Relaxed structures from a DFT study of the C vacancy at the Si core of the 30° Shockley partial in SiC (F-43m)

They can include metastable forms and reference structures, such as a clean host or a free molecule. Learned potentials proposed many of the starting structures, and made any amorphous part.

The defect in the dipole's cell (C287Si288, charge +1, net moment 1 μB), relaxed in r2SCAN:
575
Lattice="16.4965 -15.1155 0.7512 15.6266 15.1155 -0.6638 0 0 12.3218" pbc="T T T"
C 9.605 7.23 -0.281
Si 20.342 5.349 -0.159
C 20.322 7.226 -0.17
Si 11.398 7.86 -0.207
Si 22.092 7.862 -0.224
C 11.411 9.771 -0.2
C 16.858 2.197 -0.051
Si 13.274 2.824 -0.093
Si 18.621 2.831 -0.072
C 13.223 4.711 -0.147
C 18.575 4.714 -0.12
Si 15.004 5.337 -0.124
C 14.985 7.225 -0.14
Si 16.766 7.85 -0.132
C 16.768 9.737 -0.113
Si 13.211 10.383 -0.132
Si 18.546 10.362 -0.127
C 18.563 12.247 -0.078
C 13.244 12.282 -0.073
Si 11.669 0.3 0.041
Si 16.944 0.312 0.035
Si 15.05 12.903 -0.038
C 9.974 -0.362 0.115
Si 9.988 -2.251 0.229
Si 20.642 -2.188 0.181
C 22.52 -5.335 0.315
C 24.321 -2.763 0.332
Si 8.252 -4.812 0.367
Si 24.311 -4.687 0.385
C 8.272 -2.993 0.36
C 6.462 -5.391 0.453
Si 4.702 -2.235 0.544
Si 26.13 -2.152 0.631
C 4.727 -0.338 0.654
Si 3.039 0.319 0.737
C 31.637 -0.315 0.819
Si 29.877 0.336 0.873
C 3.231 2.209 0.911
C 26.272 -0.271 0.99
Si 5.054 2.819 0.972
C 5.095 4.712 1.056
Si 26.512 2.935 1.175
C 26.54 4.793 1.189
Si 6.901 5.315 1.187
Si 8.705 7.868 1.235
C 7.364 -0.501 1.258
C 8.784 2.145 1.315
C 24.749 2.36 1.28
C 10.524 4.701 1.323
Si 22.995 5.393 1.299
C 12.3 7.231 1.348
C 22.984 7.258 1.301
Si 10.565 2.808 1.382
Si 21.274 2.847 1.416
C 15.905 4.71 1.425
C 21.239 4.729 1.374
Si 12.312 5.335 1.373
Si 17.679 5.339 1.419
C 17.658 7.223 1.405
Si 14.089 7.855 1.392
Si 19.432 7.851 1.38
C 14.098 9.749 1.41
C 19.428 9.731 1.396
Si 15.887 10.372 1.434
C 23.088 -0.311 1.523
C 14.184 2.195 1.472
C 19.522 2.204 1.474
Si 15.955 2.825 1.476
C 15.921 12.264 1.49
Si 17.712 12.895 1.486
C 12.529 -0.324 1.619
C 17.856 -0.318 1.587
Si 8.999 0.268 1.57
Si 14.285 0.31 1.584
Si 19.612 0.32 1.561
Si 24.71 0.545 1.63
C 14.39 -12.893 1.695
Si 16.18 -12.268 1.671
C 16.228 -10.379 1.732
Si 18.016 -9.754 1.742
Si 16.223 -4.716 1.738
C 16.179 -2.832 1.688
Si 12.612 -2.208 1.706
Si 17.948 -2.202 1.685
Si 12.69 -9.722 1.788
C 18.031 -7.863 1.765
C 12.692 -7.846 1.801
Si 14.467 -7.224 1.767
Si 19.819 -7.24 1.799
C 14.449 -5.343 1.753
C 19.812 -5.348 1.78
Si 10.888 -4.73 1.818
Si 21.597 -4.715 1.827
C 10.856 -2.85 1.781
C 21.56 -2.825 1.765
Si 7.356 -2.302 1.84
Si 23.333 -2.162 1.789
C 23.414 -7.888 1.915
Si 9.135 -7.24 1.903
C 9.124 -5.375 1.911
C 25.217 -5.333 1.955
Si 5.575 -4.763 2.008
C 5.586 -2.892 2.035
Si 27.018 -4.723 2.09
Si 5.791 0.273 2.111
C 27.058 -2.826 2.152
Si 28.874 -2.209 2.239
C 2.171 -0.325 2.265
Si 0.422 0.319 2.312
C 29.014 -0.314 2.402
Si 27.29 0.338 2.513
C 5.984 2.152 2.503
C 27.373 2.236 2.664
Si 25.657 5.402 2.749
Si 7.814 2.741 2.778
C 7.81 4.661 2.763
C 23.877 4.806 2.831
Si 9.604 5.315 2.836
C 9.606 7.224 2.8
Si 23.887 2.957 2.85
C 13.219 4.706 2.931
Si 20.345 5.35 2.922
C 14.985 7.225 2.937
C 20.324 7.23 2.911
Si 11.401 7.85 2.876
Si 16.767 7.852 2.946
Si 22.095 7.868 2.858
C 11.417 9.749 2.887
C 11.484 2.183 2.965
C 16.862 2.197 3.029
C 22.167 2.225 2.96
Si 13.267 2.818 2.989
Si 18.624 2.831 3.009
C 18.577 4.714 2.96
Si 15.002 5.335 2.955
C 16.773 9.742 2.965
Si 13.213 10.37 2.954
Si 18.555 10.367 2.952
C 13.254 12.264 3.02
C 18.593 12.26 2.999
Si 15.053 12.897 3.048
C 15.2 -0.32 3.131
C 20.493 -0.312 3.134
Si 11.587 0.301 3.133
Si 16.955 0.312 3.116
Si 22.224 0.333 3.069
C 17.05 -12.903 3.198
Si 18.851 -12.276 3.21
C 13.515 -2.838 3.246
Si 15.276 -2.204 3.217
C 9.791 -0.343 3.215
Si 13.524 -12.255 3.259
C 13.565 -10.369 3.309
C 18.902 -10.385 3.282
Si 20.699 -9.765 3.337
Si 15.347 -9.744 3.283
C 15.355 -7.858 3.303
Si 17.136 -7.233 3.302
C 11.787 -5.352 3.343
C 17.122 -5.346 3.288
Si 13.554 -4.719 3.295
Si 18.902 -4.72 3.303
C 18.858 -2.833 3.25
Si 9.944 -2.218 3.314
Si 20.63 -2.197 3.267
C 10.031 -7.855 3.42
C 20.72 -7.867 3.353
Si 11.803 -7.227 3.355
Si 22.514 -7.244 3.427
C 22.521 -5.333 3.394
C 24.33 -2.752 3.404
C 6.455 -5.373 3.536
Si 8.217 -4.733 3.455
Si 24.315 -4.684 3.459
C 8.178 -2.816 3.452
Si 4.762 -2.243 3.619
Si 26.175 -2.188 3.702
C 4.936 -0.349 3.71
Si 3.135 0.303 3.8
C 31.648 -0.323 3.918
C 26.416 -0.32 4.041
Si 29.907 0.322 3.972
Si 24.772 0.533 3.983
C 3.253 2.197 3.985
Si 5.068 2.807 4.045
C 5.1 4.706 4.129
Si 26.536 2.911 4.24
C 26.551 4.776 4.263
Si 6.903 5.312 4.263
Si 8.705 7.863 4.312
C 8.748 2.124 4.414
C 24.783 2.345 4.368
C 10.516 4.688 4.406
Si 22.994 5.391 4.39
C 12.302 7.215 4.428
C 22.983 7.256 4.385
Si 10.551 2.792 4.469
Si 21.272 2.848 4.503
C 15.905 4.71 4.505
C 21.237 4.729 4.458
Si 12.31 5.323 4.454
Si 17.678 5.339 4.498
C 17.656 7.223 4.485
Si 14.09 7.845 4.473
Si 19.43 7.849 4.461
C 14.103 9.737 4.491
C 19.424 9.729 4.48
Si 15.891 10.367 4.514
C 23.206 -0.274 4.628
Si 14.289 0.309 4.647
C 14.186 2.195 4.55
C 19.52 2.204 4.559
Si 15.956 2.825 4.555
C 15.93 12.259 4.569
Si 17.718 12.894 4.56
C 12.536 -0.327 4.668
C 17.851 -0.318 4.679
Si 19.604 0.32 4.659
C 14.39 -12.9 4.776
Si 16.177 -12.268 4.752
C 16.226 -10.379 4.813
Si 18.014 -9.751 4.823
C 18.031 -7.861 4.845
Si 14.467 -7.227 4.849
C 14.448 -5.344 4.837
Si 16.222 -4.718 4.821
C 10.857 -2.856 4.837
C 16.177 -2.833 4.773
C 21.576 -2.813 4.843
Si 12.612 -2.211 4.774
Si 17.945 -2.203 4.769
Si 8.927 0.26 4.822
Si 12.694 -9.728 4.867
C 12.693 -7.851 4.884
Si 19.819 -7.237 4.879
C 19.815 -5.343 4.86
Si 10.889 -4.735 4.886
Si 21.602 -4.709 4.905
Si 23.362 -2.147 4.869
C 23.413 -7.891 4.993
Si 9.135 -7.245 4.967
C 9.125 -5.38 4.959
C 25.217 -5.337 5.034
Si 5.57 -4.768 5.101
C 5.572 -2.901 5.147
Si 7.333 -2.296 5.102
Si 27.023 -4.743 5.17
C 27.064 -2.849 5.239
Si 28.878 -2.218 5.324
C 2.191 -0.325 5.317
Si 0.442 0.315 5.375
Si 5.713 0.289 5.365
C 29.008 -0.322 5.5
Si 27.265 0.335 5.575
C 5.95 2.175 5.601
C 7.335 -0.489 5.68
C 27.378 2.225 5.746
C 7.804 4.667 5.845
Si 25.658 5.386 5.825
Si 7.794 2.755 5.869
Si 23.902 2.898 5.924
C 23.887 4.77 5.911
Si 9.602 5.313 5.917
C 9.606 7.22 5.879
Si 22.09 7.862 5.939
C 11.5 2.184 6.043
C 22.17 2.226 6.041
C 13.222 4.709 6.014
C 18.574 4.713 6.041
Si 15.003 5.335 6.036
Si 20.341 5.348 6.003
C 14.984 7.223 6.021
C 20.321 7.226 5.992
Si 11.405 7.835 5.954
Si 16.765 7.849 6.028
C 11.427 9.725 5.96
C 16.767 9.737 6.049
Si 13.22 10.358 6.033
Si 18.545 10.361 6.034
Si 22.29 0.351 6.145
C 16.859 2.197 6.111
Si 13.273 2.823 6.068
Si 18.622 2.83 6.091
C 18.563 12.247 6.084
C 13.268 12.252 6.097
Si 15.066 12.892 6.128
C 15.184 -0.319 6.215
C 20.536 -0.306 6.209
Si 11.668 0.299 6.202
Si 16.946 0.312 6.201
C 17.055 -12.906 6.275
Si 13.527 -12.263 6.34
Si 18.855 -12.277 6.286
C 13.504 -2.835 6.328
C 18.865 -2.83 6.329
Si 15.27 -2.204 6.299
Si 20.639 -2.192 6.342
C 9.973 -0.363 6.275
C 13.567 -10.377 6.39
C 18.902 -10.386 6.358
Si 20.7 -9.771 6.413
Si 15.347 -9.747 6.364
C 15.356 -7.861 6.384
C 20.719 -7.872 6.432
Si 11.799 -7.229 6.435
Si 17.137 -7.233 6.382
C 11.778 -5.35 6.425
C 17.124 -5.346 6.368
Si 13.549 -4.718 6.376
Si 18.905 -4.719 6.383
Si 9.988 -2.251 6.39
C 10.025 -7.855 6.5
Si 22.513 -7.249 6.506
C 22.518 -5.339 6.473
Si 8.251 -4.812 6.529
Si 24.31 -4.696 6.536
C 8.271 -2.993 6.521
C 24.32 -2.769 6.484
C 6.461 -5.391 6.615
Si 4.701 -2.235 6.706
Si 26.148 -2.207 6.752
C 4.727 -0.338 6.817
Si 3.039 0.317 6.902
C 31.669 -0.326 7
Si 29.92 0.314 7.038
C 26.319 -0.322 7.062
C 3.229 2.208 7.073
Si 5.053 2.817 7.133
C 5.094 4.71 7.217
Si 26.524 2.881 7.316
C 26.55 4.753 7.346
Si 6.9 5.311 7.347
C 7.363 -0.501 7.419
Si 8.704 7.855 7.392
C 8.783 2.143 7.476
C 24.764 2.313 7.456
Si 10.565 2.806 7.543
C 10.523 4.698 7.485
C 21.238 4.729 7.537
Si 12.313 5.329 7.537
Si 22.995 5.389 7.46
C 12.302 7.222 7.516
C 22.984 7.256 7.462
Si 19.431 7.851 7.541
C 14.183 2.195 7.634
C 19.525 2.204 7.638
Si 15.954 2.825 7.637
Si 21.276 2.848 7.581
C 15.904 4.71 7.587
Si 17.677 5.339 7.58
C 17.656 7.223 7.566
Si 14.091 7.847 7.558
C 14.101 9.74 7.58
C 19.427 9.731 7.557
Si 15.889 10.367 7.6
C 23.16 -0.295 7.724
Si 8.998 0.268 7.731
Si 14.284 0.31 7.745
Si 19.624 0.321 7.733
C 15.925 12.259 7.661
Si 17.714 12.893 7.652
Si 16.181 -12.273 7.834
Si 17.951 -2.202 7.848
C 12.528 -0.325 7.78
C 17.865 -0.317 7.755
Si 24.812 0.502 7.808
C 14.392 -12.911 7.86
C 16.227 -10.384 7.893
Si 18.016 -9.756 7.903
Si 12.692 -9.738 7.945
C 18.031 -7.865 7.926
Si 14.466 -7.23 7.928
C 14.448 -5.347 7.915
C 19.813 -5.347 7.94
Si 16.223 -4.718 7.9
C 10.856 -2.851 7.942
C 16.18 -2.832 7.851
C 21.568 -2.822 7.923
Si 12.611 -2.209 7.867
Si 23.342 -2.167 7.944
C 12.691 -7.858 7.962
Si 19.819 -7.24 7.959
Si 10.888 -4.731 7.978
Si 21.598 -4.716 7.984
Si 7.356 -2.302 8.001
C 23.411 -7.893 8.075
Si 9.134 -7.243 8.062
C 9.124 -5.377 8.072
C 25.216 -5.347 8.11
Si 5.573 -4.763 8.169
Si 27.027 -4.775 8.232
C 5.585 -2.892 8.196
C 27.079 -2.891 8.264
Si 5.791 0.273 8.273
Si 28.889 -2.245 8.391
C 2.175 -0.327 8.436
Si 0.428 0.315 8.486
C 29.003 -0.347 8.57
Si 27.276 0.269 8.583
C 5.984 2.152 8.664
C 27.362 2.171 8.844
Si 7.814 2.741 8.94
C 7.81 4.661 8.924
Si 25.661 5.395 8.9
Si 23.891 2.948 9.009
C 23.883 4.797 8.987
Si 9.604 5.314 8.998
C 9.605 7.224 8.962
Si 11.4 7.847 9.042
Si 22.093 7.87 9.017
C 11.483 2.183 9.126
C 22.173 2.229 9.125
C 13.219 4.706 9.096
C 18.576 4.716 9.12
Si 15.002 5.334 9.118
Si 20.343 5.352 9.082
C 14.985 7.223 9.103
C 20.323 7.231 9.071
Si 16.768 7.851 9.11
C 16.774 9.74 9.13
C 11.413 9.751 9.053
Si 13.213 10.368 9.121
Si 18.556 10.367 9.115
C 16.861 2.198 9.189
Si 13.267 2.818 9.151
Si 18.622 2.832 9.169
C 13.245 12.263 9.189
C 18.594 12.258 9.163
Si 15.047 12.897 9.213
C 15.199 -0.319 9.291
C 20.531 -0.307 9.305
Si 11.586 0.302 9.294
Si 16.954 0.313 9.276
Si 22.276 0.346 9.253
C 17.051 -12.906 9.364
Si 13.528 -12.278 9.426
Si 18.851 -12.276 9.373
C 18.901 -10.385 9.444
Si 15.345 -9.752 9.444
C 17.124 -5.346 9.449
C 13.515 -2.838 9.406
C 18.867 -2.829 9.412
Si 15.277 -2.204 9.378
Si 20.644 -2.193 9.43
C 9.79 -0.343 9.376
C 13.559 -10.386 9.47
Si 20.699 -9.766 9.498
C 15.353 -7.863 9.464
C 20.719 -7.868 9.514
Si 11.803 -7.23 9.513
Si 17.136 -7.234 9.462
C 11.787 -5.354 9.503
Si 13.554 -4.72 9.455
Si 18.906 -4.718 9.464
Si 9.943 -2.218 9.474
C 10.032 -7.861 9.574
Si 22.513 -7.249 9.588
C 22.519 -5.336 9.553
Si 8.216 -4.732 9.615
Si 24.313 -4.709 9.615
C 8.178 -2.816 9.613
C 24.321 -2.766 9.551
C 6.454 -5.372 9.695
Si 26.164 -2.297 9.75
Si 4.763 -2.243 9.782
C 4.938 -0.35 9.873
Si 3.138 0.302 9.965
C 31.622 -0.321 10.086
Si 29.873 0.328 10.14
C 3.254 2.197 10.147
Si 5.069 2.808 10.207
Si 25 0.512 10.3
C 5.101 4.707 10.29
Si 26.533 2.937 10.409
C 26.554 4.791 10.417
Si 6.904 5.314 10.424
C 24.788 2.357 10.521
Si 22.993 5.395 10.544
C 22.983 7.259 10.54
Si 8.705 7.865 10.475
C 8.749 2.126 10.576
Si 10.551 2.793 10.631
C 10.516 4.691 10.568
C 21.237 4.732 10.615
Si 12.309 5.327 10.618
C 12.3 7.223 10.595
C 17.657 7.222 10.647
Si 14.09 7.849 10.637
Si 19.431 7.849 10.622
C 19.426 9.728 10.641
C 14.186 2.195 10.711
C 19.519 2.206 10.716
Si 15.955 2.825 10.715
Si 21.27 2.851 10.662
C 15.905 4.71 10.667
Si 17.678 5.339 10.659
C 14.101 9.742 10.657
Si 15.89 10.369 10.677
C 15.925 12.26 10.732
Si 17.715 12.895 10.722
C 12.535 -0.327 10.828
C 17.852 -0.317 10.834
C 23.294 -0.27 10.799
Si 14.288 0.309 10.806
Si 19.605 0.322 10.814
C 14.385 -12.898 10.946
Si 16.177 -12.267 10.916
C 16.179 -2.832 10.932
Si 12.612 -2.211 10.934
Si 17.948 -2.201 10.929
C 16.225 -10.379 10.975
Si 18.015 -9.75 10.984
Si 12.697 -9.721 11.027
C 18.032 -7.86 11.006
C 12.694 -7.846 11.043
Si 14.468 -7.224 11.01
Si 19.821 -7.235 11.041
C 14.449 -5.343 10.997
C 19.819 -5.34 11.021
Si 10.889 -4.734 11.045
Si 16.223 -4.716 10.981
C 10.857 -2.855 10.996
C 21.592 -2.806 11.004
Si 23.384 -2.147 11.044
Si 8.927 0.261 10.983
Si 9.135 -7.244 11.122
C 9.125 -5.379 11.117
Si 21.608 -4.706 11.069
C 23.414 -7.889 11.154
C 25.212 -5.33 11.195
Si 5.571 -4.768 11.261
Si 27.006 -4.716 11.321
C 5.573 -2.901 11.309
Si 7.334 -2.296 11.262
C 27.023 -2.763 11.376
Si 28.843 -2.183 11.474
C 2.185 -0.323 11.477
Si 0.432 0.318 11.534
Si 5.716 0.29 11.526
C 28.876 -0.282 11.623
C 7.337 -0.489 11.841
Si 27.113 0.466 11.807
C 5.952 2.177 11.762
C 27.369 2.307 11.938
Si 7.795 2.757 12.03
C 7.805 4.671 12.006
Si 25.655 5.403 11.985
Si 23.894 2.917 12.077
C 23.883 4.785 12.062
Si 9.603 5.319 12.079
C 11.501 2.185 12.205
C 22.168 2.226 12.192
Si 22.284 0.346 12.291
C 17.055 -12.903 12.436
Si 18.856 -12.276 12.447
C 15.182 -0.319 12.373
C 20.525 -0.304 12.351
Si 13.528 -12.238 12.51
C 18.903 -10.385 12.518
Si 15.349 -9.739 12.526
C 15.358 -7.854 12.545
Si 17.139 -7.23 12.544
C 17.126 -5.343 12.529
Si 13.55 -4.716 12.536
Si 18.907 -4.717 12.544
C 13.505 -2.833 12.487
C 18.867 -2.829 12.488
Si 15.27 -2.203 12.458
C 13.569 -10.358 12.551
Si 20.701 -9.769 12.574
C 20.721 -7.87 12.593
Si 11.799 -7.223 12.595
C 11.778 -5.346 12.584
C 10.024 -7.844 12.656
Si 22.514 -7.246 12.669
